{"compound": "bare W(110)", "system": "surface W atom (bonded to 10 W, and to 2 C and Ru of the adsorbate; 0.1 Å above the adsorbate-free surface's top heavy atom) beside intact adsorbed RuCp2, coverage 0.88 per nm²", "method": "r2SCAN ΔSCF on r2SCAN+rVV10 geometries", "remark": "its lab check passed, but had no case like this; partly dissociated, with a bond stretched by over 18%", "W 4f7/2 binding energy (referenced to the Fermi level, calibrated to one measured line) [eV]": 31.34, "ΔE_B(W 4f7/2) relative to the substrate line [eV]": -0.06, "W 4f7/2 BE shift from the substrate line (initial-state part only) [eV]": 0.03, "ΔBE_final(W 4f7/2) vs. substrate peak [eV]": -0.09}